Simulation summary

Interstitial O at the Si core of the basal 90° Shockley partial in SiC (space group P63mc) (4H polytype, Burgers vector 1/3⟨1-100⟩, line along ⟨11-20⟩, glide plane (0001), core structure: glide set, with the single-period reconstruction, one defect per 12.3 Å of line) was studied in dielectric-dependent r2SCAN hybrid on r2SCAN geometries (remark: the same calculation in r2SCAN missed its lab check in Si; the clean core has a lower form, which was corrected for), where its binding energy to the dislocation (positive if they attract, charge 0) equals 3.80 eV.